Task: estimate the r2SCAN + Landauer transport result for the C-doped Σ5 (310)[001] symmetric tilt grain boundary in bcc W (interstitial, 6.3 solute atoms/nm²) (remark: this method missed its lab check on pure metals' clean boundaries; the solute changed the boundary's structure; may not be converged).
Answer: Δγ_GB (specific resistance change from the clean GB) 1.17 fΩ m², areal resistance 2.30 fΩ m², mean reflection coefficient for electrons 66.7 % and Landauer–Büttiker conductance per unit area 0.2898 ×10¹⁵ S/m²